Calculations on the reaction [C2H3O2]* + Ta(NMe2)5 → NMe2* + [C2H3O2]Ta(NMe2)4 (Ta(NMe2)5 = pentakis(dimethylamido)tantalum) at a full inhibitor layer of acetic acid (bound by AcOH + OH* → C2H3O2* + H2O; 3.4 per nm²) on non-crystalline SiO₂ with 4.1 surface OH groups per square nanometer (1.45 nm² periodic slab model) with HSE06-D3(BJ)//r²SCAN+rVV10 (remark: not checked against measurements; one patch of a glass that a learned potential made; the slab has a lower form) yield an energy change of reaction from isolated reactants to adsorbed products of -1.57 eV and a reaction energy from the separated reactants to the separated products of -0.74 eV.
Calculations on the reaction [C4H9O3P]H* + RuCp2 → [C4H9O3P]Ru(C5H5)* + CpH (RuCp2 = bis(cyclopentadienyl)ruthenium) at a full inhibitor layer of butylphosphonic acid (bound by BuPO3H2 → PC4H10O3* + ½ H2; 5.4 per nm²), less one molecule per cell, on clean (111) facet of Cu (1.48 nm² periodic slab model) with r²SCAN+rVV10 (remark: not checked against measurements; the reference layer relaxed to a lower form) yield an energy change of reaction from isolated reactants to adsorbed products of 1.79 eV and a reaction energy from the separated reactants to the separated products of 3.34 eV.